LAK on r²SCAN geometries run on amorphous oxide with a metal composition of In:Ga:Zn = 3:2:1, O atom (bonded to 3 In and 1 Ga; 3.96 Å from the defect) at an O vacancy (charge +2; the missing O was bonded to 3 In and 1 Zn; nearest metals In at 2.3 Å, In at 2.3 Å, Zn at 2.5 Å, In at 2.5 Å and Ga at 3.4 Å) (remark: such values missed their lab check; a learned potential made the glass; includes a lasting rearrangement of the glass) finished: quadrupole coupling C_Q of ¹⁷O = -2.71 MHz
r2SCAN run on amorphous In-Ga-Zn oxide (In:Ga:Zn = 10:1:1), In atom (bonded to 5 O; 3.88 Å from the defect) at interstitial H (charge -1; as H on metal; nearest metals Zn at 1.8 Å, In at 1.9 Å, In at 2.9 Å, In at 3.3 Å and In at 3.4 Å) (remark: such values missed their lab check, which had only other elements; a learned potential made the glass; the structure isn't a minimum in HSE06; usually not the lowest form at this charge) finished: quadrupole coupling C_Q of ¹¹⁵In = 185 MHz, field-gradient asymmetry η = 0.36
ωB97M-V//ωB97X-D3(BJ) run on pre-reactive complex for gas-phase ligand exchange between TiHI3 and AlH3 to form TiH2I2 and AlH2I, spin-zero state (remark: not checked against measurements) finished: enthalpy at 298 K relative to the separated reactants = -129.5 kJ/mol
RPBE//rev-vdW-DF2 run on reaction Al(N(CH3)2)3* → Al(N(CH3)2)2* + N(CH3)2* on Al/Sc-terminated Al3Sc(111) precovered with 15.3 Al per nm², in-plane cell area 2.03 nm² (remark: the surface itself rearranges; the layer rearranges into a higher form than its reference, and a lower one may exist) finished: activation barrier from the adsorbed reactant = 0.77 eV, energy of the transition state relative to the gas-phase reactant = -0.23 eV, energy of the transition state less that on the clean surface, both relative to the gas = -0.48 eV
r2SCAN run on cubic Sc2O3 in #206, H–H complex (H_i–H_i), charge 0, C1 symmetry, atom: the other of the defect's two H, with 1 H and 3 Sc as neighbours (remark: the structure may be metastable in r2SCAN) finished: single-atom (Einstein) wavenumber (stiffest axis, with all other atoms held) = 3036 cm-1, single-atom (Einstein) wavenumber (middle axis, with all other atoms held) = 1007 cm-1, single-atom (Einstein) wavenumber (softest axis, with all other atoms held) = 700 cm-1
r2SCAN run on I-substituted In2O3 (Ia-3, 4.17% of the O sublattice, dopant concentration 1.9×10²¹ cm⁻³), without spin-orbit coupling, periodic arrangement of neutral dopant atoms, undoped bulk r2SCAN cell dimensions (remark: not checked against measurements) finished: band velocity relative to the undoped band's (corrected for the array's band folding, at the Fermi surface) = 0.97, spectral weight kept by the unfolded band (at the Fermi surface) = 87 %, share of the band on I (at the Fermi surface) = 3.2 %, share of the band on the replaced atom before doping (at the Fermi surface) = 1.9 %
rev-vdW-DF2 run on Ru(0001)-(2×2)-O (hcp hollow, 1/4 ML), band of the skeletal bend at C bonded to two C and three Ru (one mode per cell) at the reacting site after the step RuCp2 → C10H9Ru* + H* (RuCp2 dissociates at a C-H bond of a ring), in-plane cell area of 1.0 nm² (remark: not checked against measurements; the product may have lower forms) finished: infrared intensity (per cell, field normal to the surface) = 0.0 km/mol
r²SCAN+rVV10 run on amorphous GeS2, reaction Ge-S + H2 → Ge-H + H-S of one molecule with one Ge-S bond, at one 2.26 Å bond picked as typical, with the attacked Ge bonded to 4 S, and the leaving S to 2 Ge at an angle of 82° to the bond, with the molecule beside it, before it reacts (remark: a learned potential made the glass) finished: distance from the attacked Ge to the leaving S = 2.26 Å, distance from the attacked Ge to the molecule's attacking H = 3.61 Å, distance from the molecule's attacking H to the transferred H = 0.75 Å, distance from the leaving S to the transferred H = 3.12 Å
PBEsol on rescaled r²SCAN geometries run on Ir in #225, free-standing (100) slab, 5.01 nm thick,, 26-monolayer film, J ∥ [011], 300 K (remark: not checked against measurements) finished: ballistic conductance per width (Fermi level shifted by -0.2 eV) = 106 G₀/nm, ballistic conductance per width (Fermi level shifted by -0.1 eV) = 107 G₀/nm, ballistic conductance per width (Fermi level shifted by +0.1 eV) = 111 G₀/nm, ballistic conductance per width (Fermi level shifted by +0.2 eV) = 112 G₀/nm
PBEsol on rescaled r²SCAN geometries (VASP) run on GaP in #216, Mn substituting for Ga at the (111) coherent twin boundary, rotation twin, charge state -1, relative to the same bulk site on the lower-energy side of the polar boundary (remark: not checked against measurements; uncertain by about 0.005 eV from the potential step across the fault) finished: site energy (1.2 Å from the fault's middle towards the anion face, in hexagonal stacking) = -0.013 eV, site energy (2.0 Å from the fault's middle towards the cation face, in cubic stacking) = 0.011 eV
optB88-vdW//rev-vdW-DF2 run on the reaction SiH2I2* → SiHI2* + H* on Si-terminated TaSi2(10-12) precovered with 7.9 CH3O per nm², 1.53 nm² cell (remark: not checked against measurements; the surface itself rearranges; the layer rearranges into a lower form than its reference; an adsorbed state may be short-lived; it may split as it lands; the layer has a lower arrangement that the search missed; the search may have missed a lower arrangement of the layer; may include a further rebuilding of the surface) finished: reaction energy (each species adsorbed separately) = 0.03 eV
a mean-field microkinetic model on r²SCAN+rVV10//rev-vdW-DF2 (worse than guessing on published processes) run on thermal ALD of Pt on Pt(111) from Pt(acac)2, then NH3, doses: 10 Pa for 2 s then 100 Pa for 10 s, with 5 s purges, acac: acetylacetonate (remark: this model missed its lab check; the model has no sink for the precursor's carbon, so any that stays limits growth; no growth of Pt, with solid C favoured; that may be false, as this functional puts deposition too far uphill) finished: net Pt growth per cycle (100 °C) = 0.00 atoms/nm², net Pt growth per cycle (200 °C) = 0.00 atoms/nm²